Simulation summary

When ClCs$_{4}$F$_{3}$ (space group Pm$\bar{3}$m, no. 221) is calculated with r²SCAN (remark: doubtful: it includes the strain energy of another functional's geometry), the mixing energy relative to CsF and CsCl in the Fm$\bar{3}$m structure is 94.88 meV atom⁻¹.